Calculated properties

## monoclinic Ti2GeSi [P21/m]
DFT (r2SCAN) results
Ge-site V_zz: -5.39 ×10²¹ V/m²
Ge-site field-gradient asymmetry parameter: 0.98
magnitude of C_Q(Ge): 25.5 MHz
highest Ge NQR frequency: 3.90 MHz
Si-site V_zz: -1.31 ×10²¹ V/m²
Si-site field-gradient asymmetry parameter: 0.22

## HfFe2Si2 [Pbcm]
DFT (r2SCAN) results
C44: 103 GPa
C55: 63.8 GPa
C66: 100 GPa